formula; system; functional; remark; result
InGaZnO4 (amorphous, low density, 5.24 g/cm³); In atom (bonded to 6 O at 2.09 to 2.38 Å), sample 8, generated by quenching, no defect introduced; LAK on r2SCAN geometries; "such values missed their lab check, which had only other elements; a learned potential made the glass"; indium-115 quadrupolar coupling C_Q 200 MHz
amorphous In-Ga-Zn-O (In:Ga:Zn = 2:1:3); "In atom (bonded to 5 O; to 6 O without the defect; 2.44 Å from the defect) at an O vacancy holding one H (charge +1; as H on metal; the missing O was bonded to 2 In and 2 Zn; nearest metals In at 1.9 Å, Zn at 1.9 Å, In at 2.4 Å, Zn at 2.4 Å and Zn at 3.7 Å)"; LAK on r2SCAN geometries; "such values missed their lab check, which had only other elements; a learned potential made the glass"; indium-115 quadrupolar coupling C_Q -134 MHz
amorphous In-Ga-Zn oxide (In:Ga:Zn = 3:1:1); "In atom (bonded to 6 O; to 5 O without the defect; 3.35 Å from the defect) at an O vacancy holding one H (charge +1; as H on metal; the missing O was bonded to 2 In and 1 Zn; nearest metals In at 1.8 Å, Zn at 1.9 Å, In at 2.1 Å, In at 3.3 Å and Zn at 3.4 Å)"; LAK on r2SCAN geometries; "such values missed their lab check, which had only other elements; a learned potential made the glass; includes a lasting rearrangement of the glass; the sign means little, as η is near 1"; indium-115 quadrupolar coupling C_Q 181 MHz
amorphous In-Ga-Zn-O (In:Ga:Zn = 2:2:1); "In atom (bonded to 5 O; 2.67 Å from the defect) at interstitial H (charge +1; as a hydroxyl; nearest metals Zn at 2.4 Å, Zn at 2.6 Å, In at 2.7 Å, In at 2.7 Å and In at 2.8 Å)"; HSE06 on r2SCAN geometries; "such values missed their lab check, which had only other elements; a learned potential made the glass"; indium-115 quadrupolar coupling C_Q -203 MHz
amorphous In-Ga-Zn-O (In:Ga:Zn = 4:2:3); "In atom (with a share of the trapped electrons; neighbours O at 2.16, 2.18, 2.25 and 2.38 Å; nearest metal Zn at 2.70 Å; 5.1 Å from the defect) at interstitial H (charge -1; as a hydroxyl; nearest metals In at 2.4 Å, In at 2.5 Å, Ga at 2.9 Å, Ga at 2.9 Å and In at 3.1 Å)"; HSE06 on r2SCAN geometries; "such values missed their lab check, which had only other elements; a learned potential made the glass; it may ionize in a larger cell; metals trap two of the electrons, and in HSE06 such forms are almost never as stable as charge +1; includes a lasting rearrangement of the glass"; "indium-115 quadrupolar coupling C_Q -216 MHz; EFG asymmetry parameter η 0.20"
In2O3 in the amorphous phase; In atom (bonded to 5 O at 2.06 to 2.23 Å), sample 4, generated by quenching, no defect introduced; LAK on r2SCAN geometries; "such values missed their lab check, which had only other elements; a learned potential made the glass"; indium-115 quadrupolar coupling C_Q 123 MHz
amorphous In-Ga-Zn-O (In:Ga:Zn = 10:1:1); "In atom (bonded to 6 O; 2.75 Å from the defect) at interstitial H (charge -1; as a hydroxyl; nearest metals Ga at 2.4 Å, In at 2.4 Å, Zn at 2.6 Å, In at 2.8 Å and In at 3.1 Å)"; DFT-r2SCAN; "such values missed their lab check, which had only other elements; a learned potential made the glass; metals trap two of the electrons, and in HSE06 such forms are almost never as stable as charge +1; includes a lasting rearrangement of the glass"; "indium-115 quadrupolar coupling C_Q 251 MHz; EFG asymmetry parameter η 0.59"
amorphous In-Ga-Zn-O (In:Ga:Zn = 4:1:1); "In atom (bonded to 4 O; to 5 O without the defect; 3.38 Å from the defect) at an O vacancy (charge +2; the missing O was bonded to 4 In; nearest metals In at 2.2 Å, In at 2.2 Å, In at 2.7 Å, In at 3.4 Å and In at 3.7 Å)"; LAK on r2SCAN geometries; "such values missed their lab check, which had only other elements; a learned potential made the glass; includes a lasting rearrangement of the glass; the sign means little, as η is near 1"; indium-115 quadrupolar coupling C_Q -235 MHz
amorphous In-Ga-Zn oxide (In:Ga:Zn = 2:1:1); "In atom (bonded to 5 O; 3.97 Å from the defect) at an O vacancy (charge 0; the missing O was bonded to 1 In, 1 Ga and 1 Zn; nearest metals Ga at 1.5 Å, In at 1.7 Å, Zn at 2.0 Å, Ga at 3.1 Å and Zn at 3.5 Å)"; LAK on r2SCAN geometries; "such values missed their lab check, which had only other elements; a learned potential made the glass"; indium-115 quadrupolar coupling C_Q 179 MHz
amorphous In-Ga-Zn-O (In:Ga:Zn = 5:1:3); "In atom (bonded to 5 O; 3.76 Å from the defect) at an O vacancy (charge +2; the missing O was bonded to 3 In and 1 Zn; nearest metals In at 2.3 Å, In at 2.7 Å, Zn at 2.7 Å, In at 2.8 Å and In at 3.4 Å)"; HSE06 on r2SCAN geometries; "such values missed their lab check, which had only other elements; a learned potential made the glass; includes a lasting rearrangement of the glass"; indium-115 quadrupolar coupling C_Q -249 MHz
a-InZnO (In:Zn = 5:1); In atom (bonded to 5 O at 2.05 to 2.18 Å), sample 2, generated by quenching, no defect introduced; HSE06 on r2SCAN geometries; "such values missed their lab check, which had only other elements; a learned potential made the glass"; indium-115 quadrupolar coupling C_Q 203 MHz
a-InGaO (In:Ga = 1:1); "In atom (bonded to 5 O; to 6 O without the defect; 2.76 Å from the defect) at an O vacancy holding one H (charge +1; as H on metal; the missing O was bonded to 2 In and 1 Ga; nearest metals Ga at 1.7 Å, In at 2.1 Å, In at 2.8 Å, Ga at 3.1 Å and Ga at 3.2 Å)"; DFT-r2SCAN; "such values missed their lab check, which had only other elements; a learned potential made the glass"; "indium-115 quadrupolar coupling C_Q 326 MHz; EFG asymmetry parameter η 0.39"
amorphous In-Ga-Zn oxide (In:Ga:Zn = 2:1:2); In atom (bonded to 6 O at 2.08 to 2.49 Å), defect-free, quenched sample 2; DFT-r2SCAN; "such values missed their lab check, which had only other elements; a learned potential made the glass"; "indium-115 quadrupolar coupling C_Q 267 MHz; EFG asymmetry parameter η 0.55"